Simulation summary

Within r²SCAN ΔSCF on r²SCAN+rVV10 geometries, a C atom (in C7H11HfO2; bonded to H, 2 C and Hf; one of 4 alike) of the adsorbed product of the step O-Hf(MeCp)2(OMe)* + H2O → O-Hf(MeCp)(OH)(OMe)* + MeCpH (earlier: Hf(MeCp)2Me(OMe) binds at O-H and loses Me as CH4) on (101) surface of α-cristobalite SiO₂ with a single-silanol density of 4.9 nm⁻² (coverage = 0.61/nm2) (remark: its lab check passed, but had no case like this; the product may have lower forms) is found to have a C 1s core-level binding energy (CLBE, from the surface's pre-adsorption vacuum level, aligned to one measured peak) of 290.39 eV.